Eu2Co2GeC in Immm | DFT (r2SCAN) | shortest Co–C distance: 1.76 Å | shortest Co–Ge distance: 2.37 Å | shortest Eu–C distance: 2.65 Å
europium molybdenum fluoride EuMoF6 in R-3 | r2SCAN+U | shortest Mo–F distance: 2.04 Å | shortest Eu–F distance: 2.27 Å
Sc2Ni3PtSi4 in P-4m2 | DFT (r2SCAN) | shortest Ni–Si distance: 2.20 Å | shortest Pt–Si distance: 2.38 Å | shortest Sc–Si distance: 2.92 Å
MgGa8Al2 in P-1 | DFT (r2SCAN) | nearest-neighbour Ga–Ga distance: 2.76 Å | shortest Ga–Al distance: 2.78 Å | shortest Mg–Ga distance: 2.87 Å
iron ruthenium telluride FeRuTe4 in P2/m | DFT (r2SCAN) | shortest Fe–Te distance: 2.55 Å | shortest Ru–Te distance: 2.64 Å
C10H8N6 in P21/c | r2SCAN+rVV10 | shortest C–H distance: 1.08 Å | shortest C–N distance: 1.15 Å
intermetallic ScTi2V in P4/mmm | DFT (r2SCAN) | shortest Ti–V distance: 2.71 Å | shortest Sc–Ti distance: 3.11 Å
cubic Laves phase GdFe2 | DFT (r2SCAN) | nearest-neighbour Fe–Fe distance: 2.61 Å | shortest Gd–Fe distance: 3.06 Å